compound  symmetry  case  theory  remark  result
SnSi2  C2/m  (100) surface, 6.2 Å film, hydrogen-capped  HSE06  -  calculated band gap 1.80 eV
Ti2NbAl3  P-3m1  (10-10) surface, 7.8 Å film  GGA-PBEsol  -  surface energy 2.05 J/m2
Sn2Pt2S7Se  Cm  sheet, 1 layer  r2SCAN+D3(BJ)  -  mean distance to the nearest neighbour 2.451 Å; height between the outermost atoms 2.975 Å; lattice constant a 3.615 Å; lattice constant b 12.44 Å
InSbS2Te  -  sheet  LDA  doubtful  ionization potential 6.15 eV
Ba2IrO4 (barium iridium oxide)  -  (001) surface slab, ca. 13 Å thick, in the ordered crystal's own setting, outermost Ba sites occupied by Sr  revPBE  -  density of states within about 0.2 eV of the Fermi level 0.554 states/eV per atom
ordered W0.5Mo0.5Si2  Cmme  Ge incorporated on the Si sublattice (next to 1 Mo, 5 Si and 4 W), Ge doping level: 12.5%  LDA  -  density of states within about 0.4 eV of the Fermi level 0.141 states/eV per atom
HfWO5 (hafnium tungsten oxide)  Pm  -  GGA-PBEsol  doubtful: the average over energy may be far from the value at the Fermi level itself, and can even change the other way  density of states within about 0.4 eV of the Fermi level 0.036 states/eV per atom
ordered Mg0.4Cd0.4Hg0.2Te  C2  -  GGA-PBEsol  -  formation energy -0.51 eV/atom